TiCoIrAl in P4_222, constrained to the TiCoNiAl lattice by MACE-MPA-0 (machine-learned potential) → C44 134.7 GPa, VRH Poisson's ratio 0.364, aggregate compressional wave velocity VP 6.168 km/s, transverse wave speed cT in a polycrystalline solid 2.850 km/s, elastic Debye temperature θD 410.2 K
Co3PdSe4S4 in C2/m by rVV10 (remark: without LO-TO splitting) → highest phonon wavenumber at q = 0 (without LO–TO splitting) 306 cm^-1
SnGePb4 in P3m1 by r²SCAN+SOC → DOS near EF (about ±0.4 eV) 0.224 states/eV per atom
ZrTiNi2Si2 in P-4m2, constrained to the ZrTiPt2Si2 lattice by PBEsol (remark: doubtful) → electron band mass 0.81 m_e
Ni2SSe2 in R-3m, at 3 GPa by v2-sregTM → DOS near EF (about ±0.2 eV) 0.613 states/eV per atom
NaIn3 in Pm-3m by r2SCAN → cell volume per atom 25 Å3/atom
B7P3As2Sb2 in R3m by PET-MAD-S 1.6 (machine-learned potential) → C44 104.3 GPa, VRH Poisson's ratio 0.168, theoretical Vickers hardness (Hv, empirical model) 17.56 GPa, aggregate compressional wave velocity VP 7.838 km/s, transverse wave speed cT in a polycrystalline solid 4.950 km/s, elastic Debye temperature θD 672.1 K
H3GaNF3 in Aem2 by PBEsol → electron band mass 0.54 m_e
LaY5Bi6 in C2/m by r2SCAN → cell volume per atom 32 Å3/atom
manganese silicon nitride in P6_3/mmc, constrained to the MnCN2 lattice by HSE06 → magnetization M 1.1 Bohr magnetons per atom
VPt3 in Pm-3m, +3% biaxial strain in (001), no Poisson relaxation by r²SCAN-L → magnetization M 0.3 Bohr magnetons per atom; vs observed: unstrained VPt3 (Cu3Au type, Pm-3m): saturation moment per atom 0.0253 μB (atomically ordered)
NiAs-type titanium monoantimonide by HSE06 → calculated band-gap energy 0.0 eV